Simulation summary

With PBEsol, we obtain for LuSSeTe2Y3 [Pm, monoclinic] a ΔEf of -1.65 eV atom⁻¹.

Calculations on AgGe2Pd8 [C2/m, monoclinic] with PBEsol yield a ΔEf of -0.32 eV atom⁻¹.

With vdW-DF2, we obtain for Hg6MgTe7 [R3m, rhombohedral] (remark: doubtful: it includes the strain energy of another functional's geometry) a ΔEf of -0.17 eV atom⁻¹.

Calculations on BeCu2S4Si [Aem2, orthorhombic] with r2SCAN yield a ΔEf of -0.74 eV atom⁻¹.

Calculations on AgCNO [Cm, monoclinic] with SevenNet-l3i5 (machine-learned potential) (remark: doubtful: it includes the strain energy of another functional's geometry) yield a ΔEf of 0.35 eV atom⁻¹.

With GAM, we obtain for MgVCl6 [R-3] (remark: doubtful: it includes the strain energy of another functional's geometry) a ΔEf of -1.15 eV atom⁻¹.

Calculations on TaAs [Cmcm] with r²SCAN+SOC yield a ΔEf of -0.54 eV atom⁻¹.

With MACE-MPA-0 (machine-learned potential), we obtain for As2Ba5OTe [P4/mmm, tetragonal] a ΔEf of -1.53 eV atom⁻¹.

Calculations on Co4Fe3Si2 [P-3m1, trigonal] with HSE06 (remark: doubtful) yield a ΔEf of -0.45 eV atom⁻¹.

With RPA@r²SCAN, we obtain for AlB3N4 [Amm2, orthorhombic] a ΔEf of -1.02 eV atom⁻¹.

With r2SCAN, we obtain for MoO6TiZr [Cm, monoclinic] a ΔEf of -2.96 eV atom⁻¹.

Calculations on Al3As6Ga2In [P3m1, trigonal] with WC yield a ΔEf of -0.34 eV atom⁻¹.

With PBEsol, we obtain for TiRuO3 [R3c] a ΔEf of -2.07 eV atom⁻¹.

In the lab, Ag2Cr2O7 (P-1) shows a formation enthalpy of -1218 kJ/mol, or -1.148 eV/atom (298 K). With r2SCAN, we obtain for Ag2Cr2O7 [C2/m, monoclinic] a ΔEf of -1.32 eV atom⁻¹.

With rSCAN, we obtain for SrTa7O9 [P4/mmm] (remark: doubtful: it includes the strain energy of another functional's geometry) a ΔEf of -2.52 eV atom⁻¹.

Calculations on BaLaSrTe4Zn [P2/m, monoclinic] with HSE06 yield a ΔEf of -1.44 eV atom⁻¹.

Calculations on C2NbZr [P-3m1, trigonal] with HSE06 yield a ΔEf of -0.85 eV atom⁻¹.

Calculations on Ag2P2S7 [C2/m, monoclinic] with PBEsol yield a ΔEf of 0.06 eV atom⁻¹.

Calculations on Ge2O3Sn [P21/m, monoclinic] with MACE-MPA-0 (machine-learned potential) (remark: doubtful: it includes the strain energy of another functional's geometry) yield a ΔEf of -1.18 eV atom⁻¹.

Calculations on BeHg3S2Te2 [R3m] with optB88-vdW yield a ΔEf of -0.22 eV atom⁻¹.

Calculations on Na2O4PbSn [P-6m2, hexagonal] with LDA (remark: doubtful: it includes the strain energy of another functional's geometry) yield a ΔEf of -1.55 eV atom⁻¹.

Calculations on Ga4Ge4STe3 [Pm, monoclinic] with rev-vdW-DF2 yield a ΔEf of -0.27 eV atom⁻¹.

With vdW-DF-cx, we obtain for Pt3Ni [P4/mmm] (remark: doubtful: it includes the strain energy of another functional's geometry) a ΔEf of -0.05 eV atom⁻¹.

With RPA@r²SCAN, we obtain for Au3Ta [P-6m2, hexagonal] (remark: doubtful: it includes the strain energy of another functional's geometry) a ΔEf of -0.01 eV atom⁻¹.

With PET-OMat-S (machine-learned potential), we obtain for P6PdSr [C2/m, monoclinic] a ΔEf of -0.41 eV atom⁻¹.

With MACE-MPA-0 (machine-learned potential), we obtain for GeO14Sc4Si3 [R-3m, rhombohedral] a ΔEf of -3.10 eV atom⁻¹.

Calculations on CoNiTa4 [Cccm, orthorhombic] with MS-B86bl (remark: doubtful: it includes the strain energy of another functional's geometry) yield a ΔEf of -0.25 eV atom⁻¹.

Calculations on SrBa2PbTe4 [P2/m] with PBEsol yield a ΔEf of -1.40 eV atom⁻¹.

Measurements on Ca4O10Ti3 (orthorhombic, Pbca) find a formation enthalpy of -5671.8 kJ/mol (298 K). Calculations on Ca4O10Ti3 [I4/mmm, tetragonal] with r2SCAN yield a ΔEf of -3.41 eV atom⁻¹.

Calculations on Co4GeMn2Si [P4/mmm, tetragonal] with HSE06 (remark: doubtful: it includes the strain energy of another functional's geometry) yield a ΔEf of -0.32 eV atom⁻¹.

With MACE-MPA-0 (machine-learned potential), we obtain for Ag3PrBi2 [P-3m1] a ΔEf of -0.24 eV atom⁻¹.

Calculations on BaCaNbO6Sc [R3, rhombohedral] with PBEsol yield a ΔEf of -3.23 eV atom⁻¹.